Simulation summary

rhombohedral Ag₃As₂K₃ (R3̄m), self-trapped hole polaron | r2SCAN+rVV10 (remark: no self-trapped carrier was found) | stabilisation energy of the self-trapped state 0.00 eV
beta-Ga2O3 (C2/m), C on O's site next to N on O's site | HSE06 hybrid DFT | (3+/1+) thermodynamic transition level above the valence band edge 2.41 eV | (3+/1+) thermodynamic transition level below the conduction band edge 1.77 eV | (1+/1-) thermodynamic transition level above the valence band edge 2.70 eV | (1+/1-) thermodynamic transition level below the conduction band edge 1.48 eV